First-principles data

HgMg3S2Se2 (Pmm2)
functional: PBE0
theoretical band gap: 2.95 eV